Simulation summary

crystal, symmetry, theory, imaginary part of the film's refractive index at 633 nm, Re(ñ) of the film at 633 nm
triclinic SnTi₄O₁₀, #2, "r²SCAN with the gap of HSE06, with independent particles", 0.00, 2.40
monoclinic Re₆Cs₄S₁₃, #15, "r²SCAN+rVV10 with the gap of HSE06, with independent particles", 0.00, 2.90
trigonal Ti₂Pb₂K₂O₇, #147, "r²SCAN with the gap of HSE06, with independent particles", 0.00, 1.98
wurtzite-derived CdGeN₂, -, "r²SCAN with the gap of HSE06, with independent particles", 0.00, 2.47
monoclinic CdPb₂TeO₆, #15, "r²SCAN with the gap of HSE06, with independent particles", 0.00, 2.29
monoclinic Mg₂Ge₃O₈, #12, "r²SCAN+rVV10 with the gap of HSE06, with independent particles", 0.00, 1.80
monoclinic MgBi₂O₄, #12, "r²SCAN with the gap of HSE06, with independent particles", 0.00, 2.28
SnSe2, Fdd2, "r²SCAN with the gap of HSE06, with independent particles", 0.00, 2.74